Calculated properties

[DFT (r2SCAN)] Ba8ZnB6N12 (Fd-3m), (110) surface plane (remark: may be polar): surface energy σ = 0.87 J m-2
[DFT (r2SCAN)] Li2Mg3SnP4 (I-42m), no spin: density = 2.60 g cm⁻³, atomisation energy per atom = 3.19 eV/atom